Calculated properties

We ran r²SCAN on NaAuBaSe2 (space group P2/c, no. 13) and found that its atomic volume is 30.0 A^3/atom. We ran PET-MAD-S 1.6 (machine-learned potential) on CdMg2ZnSeTe3 (space group Amm2) (remark: without LO-TO splitting) and found that its top zone-centre optical mode is 278 cm⁻¹. We ran r²SCAN on Nb4B2SnAs (space group P-6m2, no. 187) and found that its room-temperature resistivity is 27.6 uOhm cm. We ran r²SCAN on MAX-phase niobium gallium carbide (+1.6% biaxial strain in the (10-10) plane) (remark: without LO-TO splitting) and found that its top zone-centre optical mode is 637 cm⁻¹. We ran HSE06 on KAgF2 (space group P63/mmc) (+3% biaxial strain in the (11-20) plane, other dimensions held) and found that its calculated direct band gap is 4.041 eV. When ordered Ga0.75Al0.25P0.5Sb0.5 (space group Pmm2, no. 25) is calculated with evGW@r2SCAN, the calculated direct band gap is 1.136 eV. When AgAuIn2 (space group P4/mmm, no. 123) (at 10 GPa) is calculated with PBEsol, the lowest zone-centre optic mode frequency (negative when imaginary) is 75.82 cm⁻¹. We ran PET-OMAD-S (machine-learned potential) on CuIn2AsTe2 (space group I-4m2) and found that its B_0 is 50 GPa.